First-principles data

interstitial carbon close to the interface of nitridated SiO2 on the polar faces of 4H-SiC, 1.2 Å into the amorphous SiO2 from interface 1, the Si face, (0001), of 4H-SiC against nitrided SiO2, bonded to 1 C + 1 H at charge +2, bonded to 1 C + 1 H + 2 Si at charge -2 / HISS (remark: one site in one model; the defect moves or rebonds away from this site; not converged with the cell's size; the same calculation in HSE06 missed its lab check) / +2/+1 trap level above the valence band edge of 4H-SiC: 0.91 eV